Simulation summary

PBE+D3(BJ) predicts that Ga2SeS (P-6m2) ((0001) plane strained biaxially by -1.5%, remaining dimensions unchanged) has a mean distance to the nearest neighbour of 2.392 Å, a shortest distance from S to its first shell of neighbours of 2.351 Å and a longest distance from S to its first shell of neighbours of 2.351 Å.